Within PBEsol, AgBaPO<sub>4</sub> (I-4) is found to have a median energy of optical excitations of 9.919 eV.